{"formula": "molybdenum rhenium sulfide (MoReS4)", "sg": "C2/m", "xc": "PBE+D3(BJ)", "lattice parameter a [Å]": 24.67, "b-axis lattice constant [Å]": 3.110, "unit-cell edge length c [Å]": 5.443, "density ρ [g/cc]": 6.689, "average nearest-neighbor distance ⟨dNN⟩ [Å]": 2.385, "β (conventional cell) [°]": 102.6}